First-principles data

Q: What does DFT (r2SCAN) give for an O atom (bonded to 1 In, 1 Ga and 2 Zn; 2.72 Å from the defect) at an O vacancy holding two H (charge +2; as one H on metal and a hydroxyl; the missing O was bonded to 1 In and 2 Ga; nearest metals Ga at 1.9 Å, Ga at 2.1 Å, In at 2.3 Å, Zn at 2.9 Å and Zn at 3.1 Å) in InGaZnO₄ (amorphous) (remark: not checked against measurements; a learned potential made the glass; includes a lasting rearrangement of the glass; without the cell's charged background, about 0.2 eV higher per unit of positive charge; with the core hole its sign may differ)?
A: The O 1s BE shift (initial state only) vs. mean O BE of the defect-free film is 0.40 eV and the initial-state O 1s core-level shift (CLS) from the same atom's binding energy in the pristine structure is 0.02 eV.

Q: What does DFT (r2SCAN) give for an O atom (bonded to 1 In and 3 Zn; 3.96 Å from the defect) at interstitial H (charge -1; as a hydroxyl; nearest metals Zn at 2.5 Å, Zn at 2.6 Å, In at 2.7 Å, In at 2.9 Å and Zn at 2.9 Å) in amorphous 2:1:3 indium-gallium-zinc oxide (remark: not checked against measurements; a learned potential made the glass; it may ionize in a larger cell; metals trap two of the electrons, and in HSE06 such forms are almost never as stable as charge +1; without the cell's charged background, about 0.2 eV higher per unit of positive charge; with the core hole its sign may differ)?
A: The O 1s BE shift (initial state only) vs. mean O BE of the defect-free film is -0.10 eV and the initial-state O 1s core-level shift (CLS) from the same atom's binding energy in the pristine structure is -0.10 eV.

Task: estimate the DFT (r2SCAN) result for an O atom (bonded to 3 In and 1 Zn; 3.21 Å from the defect) at interstitial H (charge +1; as a hydroxyl; nearest metals Zn at 2.5 Å, In at 2.5 Å, Ga at 2.6 Å, Zn at 2.7 Å and Zn at 3.0 Å) in amorphous 5:1:6 indium-gallium-zinc oxide (remark: not checked against measurements; a learned potential made the glass; includes a lasting rearrangement of the glass; without the cell's charged background, about 0.2 eV higher per unit of positive charge; with the core hole its sign may differ).
Answer: O 1s BE shift (initial state only) vs. mean O BE of the defect-free film 0.59 eV and initial-state O 1s core-level shift (CLS) from the same atom's binding energy in the pristine structure -0.01 eV

Task: estimate the DFT (r2SCAN) result for an O atom (bonded to 3 In and 1 Ga; 3.52 Å from the defect) at an O vacancy (charge +2; the missing O was bonded to 3 In and 1 Zn; nearest metals In at 2.1 Å, In at 2.2 Å, Zn at 2.4 Å, In at 2.8 Å and Zn at 3.5 Å) in amorphous 1:1:2 indium-gallium-zinc oxide (remark: not checked against measurements; a learned potential made the glass; includes a lasting rearrangement of the glass; without the cell's charged background, about 0.2 eV higher per unit of positive charge; with the core hole its sign may differ).
Answer: O 1s BE shift (initial state only) vs. mean O BE of the defect-free film 0.82 eV and initial-state O 1s core-level shift (CLS) from the same atom's binding energy in the pristine structure 0.11 eV